First-principles data

BaSrPbHfO₆ (No. 216) by WC (remark: doubtful: it includes the strain energy of another functional's geometry) => mixing enthalpy with respect to Fm3̄m Ba₂PbHfO₆ and Fm3̄m Sr₂PbHfO₆ 2.441 meV/atom